According to r²SCAN, a Zn atom (bonded to 4 O; 2.69 Å from the defect) at interstitial H (charge +1; as a hydroxyl; nearest metals In at 2.6 Å, Zn at 2.7 Å, In at 2.8 Å, Ga at 3.0 Å and In at 3.1 Å) in low-density non-crystalline InGaZnO₄ (mass density 5.53 g/cm³) (remark: not checked against measurements; a learned potential made the glass; without the cell's charged background, about 0.2 eV higher per unit of positive charge; with the core hole its sign may differ) has an initial-state zinc 1s core-electron binding energy minus its mean value in the film without defects of -0.13 eV and a ΔEB(Zn 1s, initial state) with respect to the same site in the defect-free cell of 0.23 eV.